* LaPdGe2 (space group Cmcm): DFT (r2SCAN) lowest intraband plasma frequency over all polarization directions 2.89 eV, maximum plasma frequency over all directions 4.90 eV, Drude plasma frequency for E ∥ a 4.90 eV, unscreened plasma frequency along b 2.89 eV, Drude plasma frequency for E ∥ c 4.69 eV, root mean square Fermi velocity 6.57 10⁵ m/s
* La₂ScSi₂ (lanthanum scandium silicide) (space group P4/mbm): DFT (r2SCAN) lowest intraband plasma frequency over all polarization directions 2.27 eV, maximum plasma frequency over all directions 2.42 eV, Drude plasma frequency for E ∥ a 2.42 eV, unscreened plasma frequency along b 2.42 eV, Drude plasma frequency for E ∥ c 2.27 eV, root mean square Fermi velocity 2.73 10⁵ m/s